Simulation summary

We ran rev-vdW-DF2//r²SCAN+rVV10 on the reaction Zn(C2H5)2* → Zn vacancy + Zn(C2H5)2(g) at a top Zn atom (originally bonded to 4 F and 1 O) on fluorinated hexagonal wurtzite (P6_3mc) ZnO(10-10) with 11.9 F/nm² (A = 1.34 nm² per surface cell) (remark: not checked against measurements; a state may be metastable; the surface is metastable, as it has a lower form) and found that its E_des(etch product) is 1.10 eV.

We ran CCSD(T)//ωB97X-D3(BJ) on the gas-phase dissociative electron attachment e⁻ + S(OH)(OiPr) → S(OiPr)⁻ + OH (remark: not checked against measurements) and found that its thermochemical threshold Eth(0 K) is 1.41 eV.

We ran PBEsol on HSE06 geometries on the As_Si defect in beta-trisilicon tetranitride (charge 0, spin 1/2, about Cs symmetry, nucleus: N with 2 Si at 1.75 Å and 1 As at 1.85 Å, 1.85 Å from the atom with the most spin) (remark: this charge is never the stable one) and found that its isotropic ¹⁴N hfcc is 11.3 MHz, its dipolar hyperfine coupling T of ¹⁴N (A∥ = A_iso + 2T) is 1.80 MHz, its e²Qq/h (¹⁴N) is -3.10 MHz and its integrated spin magnetization in the atom's Voronoi volume is 0.036 electrons.

When the reaction Ru(CH3C(CH2)C(CH2)CH2)* → Ru* + CH3C(CH2)C(CH2)CH2* on Ru(10-15) is calculated with harmonic transition-state theory on r²SCAN+rVV10//rev-vdW-DF2 (remark: the same calculation in rev-vdW-DF2 missed its lab check on barriers; the saddle has no imaginary mode on a rigid slab; the barrier may be far too high, as the path may not begin at the reactant's lowest pose), the log10(k1/s⁻¹), forward step, T = 200 °C is 5.1, the log10(k1/s⁻¹), forward step, T = 300 °C is 6.6, the log10(k1/s⁻¹), forward step, T = 400 °C is 7.6 and the log10 kb (s⁻¹ per site, unit coverages) at 300 °C is 7.9.

We ran HSE06+D3(BJ)//r²SCAN+rVV10 on a 2-atom Ru cluster on the bare m-HfO2(-111) surface (putative global minimum, unreacted with the surface) (remark: the same calculation in r2SCAN+rVV10 missed its lab check; the program warned about an electronic state) and found that its E_bind per atom, free-atom reference (positive = stable) is 2.94 eV.

We ran r²SCAN+rVV10 on bis(cyclopentadienyl)ruthenium adsorbed on a bare Ir(111) slab (coverage 0.98 per nm², reacted: split into RuC10H8 (on Ir) and 2 × H (on Ir), 2 C-H bonds opened) (remark: this method missed its lab check; other products may be lower) and found that its energy of reactive adsorption from the gas phase, negative for exothermic adsorption is -2.68 eV.

We ran transition-state theory on r²SCAN-D4//PBE0-D3(BJ) on the gas-phase reaction Bi(NEt2)3 + H2O → Bi(NEt2)2(OH) + HNEt2 (remark: not checked against measurements; the reactants first form a complex; the barrier from the reactants' complex may be much higher) and found that its base-10 logarithm of the per-molecule reaction rate in s⁻¹ at 200 °C and p(co-reactant) = 100 Pa is 3.6, its base-10 logarithm of the per-molecule reaction rate in s⁻¹ at 300 °C and p(co-reactant) = 100 Pa is 3.4 and its base-10 logarithm of the per-molecule reaction rate in s⁻¹ at 400 °C and p(co-reactant) = 100 Pa is 3.2.

We ran scalar-relativistic MP2 on the isolated neutral In–Ba diatomic system (lowest state found, E(AB) − E(A) − E(B)) (remark: not checked against measurements) and found that its interaction energy ΔE_int at 0.45 Å is 4950.9 eV, its interaction energy ΔE_int at 0.5 Å is 3651.1 eV, its interaction energy ΔE_int at 0.6 Å is 2037.2 eV, its interaction energy ΔE_int at 0.7 Å is 1203.8 eV, its interaction energy ΔE_int at 0.8 Å is 763.2 eV and its interaction energy ΔE_int at 0.9 Å is 483.7 eV.

When the gas-phase reaction Mo(thd)3 → Mo(thd)2 + thd (thd: 2,2,6,6-tetramethyl-3,5-heptanedionato) is calculated with r²SCAN-D4//PBE0-D3(BJ) (remark: not checked against measurements), the bond-breaking enthalpy at 298 K is 427.7 kJ mol⁻¹.

When the reaction HBr* → Br* + H* on Si-terminated tetragonal MoSi2(112) is calculated with optB88-vdW//rev-vdW-DF2 (remark: not checked against measurements), the reaction energy with each species adsorbed separately is -1.83 eV.

We ran DD-r²SCAN on a nearest-neighbor Vac_Al–H_i pair in wurtzite aluminium nitride (P63mc, #186) (energetically preferred configuration in each charge state) (remark: not checked against measurements) and found that its E(2-/1-) - E_VBM is 2.87 eV, its pressure coefficient of the (-1/-2) transition level relative to the valence band maximum is 8 meV/GPa and its ∂(E_CBM − ε(-1/-2))/∂P is 36 meV/GPa.

We ran r²SCAN with HSE06 band edges on the Si_i defect in ordered Ga0.125Al0.875N (Cm, #8) (alloy with an ordered atomic arrangement) (remark: a lower state may be missing; an unsure finite-size correction; the host's gap may be too narrow) and found that its E(2+/4+) - E_VBM is 2.24 eV, its E_CBM - E(2+/4+) is 2.99 eV, its E(0/2+) - E_VBM is 3.44 eV and its E_CBM - E(0/2+) is 1.79 eV.

We ran ωB97M-V without VV10//ωB97X-D3(BJ) on gaseous MgMe(NH2) (name: amido(methyl)magnesium) and found that its dipole moment is 0.18 D.

When a vacancy of Si next to interstitial H in α-quartz SiO2 (P3221) (charge -3, atom: O with 1 Si at 1.54 Å, 1.7 Å from the defect) is calculated with r²SCAN ΔSCF (remark: such values missed their lab check; an unsure alignment), the O 1s core-level shift (CLS) referenced to the ideal bulk crystal is -5.90 eV and the O 1s initial-state CLS vs. defect-free bulk is -5.32 eV.

We ran r²SCAN+rVV10 on the S_N defect in h-boron nitride (P63/mmc, #194) and found that its Q_Bader(S), q = +1 is -1.38 e, its Q_Bader(S), q = 0 is -1.49 e and its Q_Bader(S), q = -1 is -1.53 e.

We ran LAK on r²SCAN geometries on a Ga atom (bonded to 4 O; 3.65 Å from the defect) at an O vacancy (charge 0; the missing O was bonded to 1 In, 1 Ga and 2 Zn; nearest metals In at 1.5 Å, Ga at 1.8 Å, Zn at 1.8 Å, Zn at 2.8 Å and Ga at 3.7 Å) in amorphous In-Ga-Zn oxide (In:Ga:Zn = 2:1:1) (remark: such values missed their lab check; a learned potential made the glass) and found that its gallium-71 quadrupolar coupling C_Q is 14.3 MHz.

When a C atom (bonded to H and 2 C; one of 2 alike) of intact adsorbed benzotriazole on Si(100)-p(2×2) (clean, buckled dimers) (coverage = 0.85/nm2) is calculated with HSE06 ΔSCF on r²SCAN+rVV10 geometries (remark: not checked against measurements; less sure, as electrons probably drifted into a level that the hole pulls down), the core-level C 1s binding-energy shift (relative to C bonded to H and 2 C in gaseous benzotriazole, 1.38 and 1.39 Å from its heavy neighbours) is -0.57 eV.

When the Cu_Ni substitution at the CSL Σ7 (321)[-111] symmetric tilt boundary in NiAl (CsCl structure) (A = 0.92 nm² per solute) is calculated with RPBE (remark: not checked against measurements), the E_seg,min (from a substitutional site in bulk NiAl, negative if bound) is -0.28 eV.

When a Zn atom (bonded to 4 O; 2.46 Å from the defect) at interstitial H (charge -1; as a hydroxyl; nearest metals In at 2.3 Å, Zn at 2.4 Å, Zn at 2.5 Å, Zn at 2.5 Å and Zn at 2.6 Å) in a-In-Zn-O (cation ratio In:Zn = 1:5) is calculated with r²SCAN (remark: such values missed their lab check; a learned potential made the glass; metals trap two of the electrons, and in HSE06 such forms are almost never as stable as charge +1), the ⁶⁷Zn C_Q is -20.7 MHz and the EFG tensor asymmetry is 0.82.

When Mo(CO)6 adsorbed on a full inhibitor layer of butyl(dimethylamino)dimethylsilane (bound by SiMe2(nBu)(NMe2) + H* → SiC6H15* + C2H7N; 2.7 per nm²), less one molecule per cell, on amorphous Al2O3 with 7.2 OH per nm² (1.11 nm² cell, gas at 10 Pa) is calculated with transition-state theory on optB88-vdW//r²SCAN+rVV10 (remark: not checked against measurements; one patch of a glass that a learned potential made; the reference layer relaxed to a lower form; the slab has a lower form; with estimated vibrations), the log10 θeq of the intact molecule at 250 °C, neglecting reactions is -7.1.

We ran r²SCAN+rVV10 on a C atom (in C5H5; bonded to H and 2 C; one of 4 alike) of reacted MgCp2 (split into C5H5Mg (on O and Zn) and C5H5 (on In)) on bare amorphous InGaZnO4 (coverage 0.86 per nm²) (remark: one small patch, and a learned potential made the glass; other products may be lower) and found that its length of the C–H bond is 1.08 Å, its smallest bond length d(C–C) is 1.37 Å, its maximum bond distance r_max(C–C) is 1.44 Å and its perpendicular height above the outermost heavy atom of the adsorbate-free substrate is 0.9 Å.

We ran r²SCAN+rVV10 on the reaction Si-C + CH3OH → Si-OCH3 + H-C of one molecule with one Si-C bond in a-SiCN:H with 39 at.% H (modeled as Si36N22C28H54) (transition state for one representative 1.87 Å Si–C bond, attacked Si coordinated by 1 N and 3 C, leaving C by 2 H and 2 Si at 105°, 113° and 117° to that bond) (remark: the glass is a bond-switching model) and found that its partial-Hessian imaginary frequency (remaining host atoms fixed) is 1118 cm^-1, its Si···C separation of the attacked centre and the leaving atom is 2.21 Å, its interatomic distance from the attacked Si center to the O of the reacting molecule is 1.91 Å, its internuclear distance r from the transferred H to the O of the attacking molecule is 1.19 Å and its distance between the leaving C and the transferred H is 1.36 Å.

When the Σ3 (111)[1-10] symmetric tilt grain boundary in CsCl-type RhAl is calculated with RPBE (remark: not checked against measurements), the grain-boundary energy, γGB is 1.452 J m⁻².

When SnO2:H (P42/mnm, 1.04% of O sites, [H] = 5.7×10²⁰ cm⁻³) (periodic dopants in charge state q = 0, undoped lattice parameters from r2SCAN, w/o SOC) is calculated with r²SCAN (remark: the same calculation in HSE06 missed its lab check), the EF − E_VBM is 2.709 eV, the energy upshift ΔE of the fundamental absorption edge is 1.050 eV, the m*_opt (electrons) is 0.385 mₑ and the unscreened plasma frequency is 1.44 eV.

We ran RPBE//rev-vdW-DF2 on the Mo(111) surface reaction step Al(CH3)3Cl(s) + MoO2Cl(s) → Al(CH3)2Cl(s) + MoO2(CH3)Cl(s), with (s) denoting an adsorbed surface species (remark: this method puts whole depositions too far uphill) and found that its reaction energy with each species adsorbed separately is -0.95 eV.

When *SiH2F2 → *SiH2F + *F on the Ni/Si-terminated NiSi(111) facet is calculated with harmonic transition-state theory on optB88-vdW//rev-vdW-DF2 (remark: the same calculation in rev-vdW-DF2 missed its lab check on barriers), the log10(k1/s⁻¹), forward step, T = 200 °C is 4.5, the log10(k1/s⁻¹), forward step, T = 300 °C is 5.7, the log10(k1/s⁻¹), forward step, T = 400 °C is 6.6, the log10 kb (s⁻¹ per site, unit coverages) at 300 °C is -2.1 and the log10 of the probability of reaction per surface impingement from the gas at 300 °C is -6.8.

When a nearest-neighbor Vac_O–H_i pair in baddeleyite (zirconium oxide) (charge -2, spin 1/2, on the O site with 4 Zr at a mean 2.21 Å, about C1 symmetry, nucleus: Zr with 1 H at 2.07 Å and 6 O at 2.07 to 2.31 Å, 3.27 Å from the atom with the most spin) is calculated with HSE, the integrated spin magnetization in the atom's Voronoi volume is 0.096 electrons, the integrated s spin density inside the atomic PAW sphere is 0.006 electrons, the p-orbital spin population in the atom's PAW sphere is 0.001 electrons and the d-orbital spin population in the atom's PAW sphere is 0.054 electrons.

When an O atom (bonded to 2 Ga and 1 Zn at 1.86 to 1.99 Å) in amorphous Ga-Zn oxide (Ga:Zn = 5:1) (defect-free, quenched sample 2) is calculated with LAK on r²SCAN geometries (remark: such values missed their lab check; a learned potential made the glass), the oxygen-17 quadrupolar coupling C_Q is 5.11 MHz.

When the gas-phase dissociative electron attachment e⁻ + BF2Br → BFBr⁻ + F is calculated with PBE0-D3(BJ)//ωB97X-D3(BJ) (remark: not checked against measurements), the thermochemical threshold Eth(0 K) is 5.55 eV.

We ran HSE06 on r²SCAN geometries on an O atom (bonded to 3 In; 3.38 Å from the defect) at an O vacancy holding one H (charge -1; as H on metal; the missing O was bonded to 1 Ga and 2 Zn; nearest metals In at 1.6 Å, In at 1.8 Å, Zn at 1.9 Å, Zn at 3.5 Å and In at 3.6 Å) in amorphous In-Ga-Zn oxide (In:Ga:Zn = 5:1:3) (remark: such values missed their lab check; a learned potential made the glass; it may ionize in a larger cell; metals trap two of the electrons, and in HSE06 such forms are almost never as stable as charge +1) and found that its oxygen-17 quadrupolar coupling C_Q is 4.35 MHz.

When La-doped m-Hf0.5Zr0.5O2 (P21/c), 6.25 cat% La, with 1.56% compensating O vacancies (εxx = εyy = +1% referred to the polar phase's (111) plane, this phase's own lowest-energy orientation, one SQS realization, Hf15Zr15La2O63) is calculated with GGA-PBEsol (remark: not checked against measurements), the minimum pseudocubic lattice parameter is 4.960 Å, the intermediate pseudo-cubic cell parameter is 5.115 Å and the longest pseudocubic lattice parameter is 5.317 Å.

We ran r²SCAN+rVV10 on a 5-layer stack of WSe2 in AbA BcB CbC BcB AbA stacking (stacking listed bottom to top, anions in uppercase) (remark: not checked against measurements) and found that its calculated energy gap is 1.23 eV.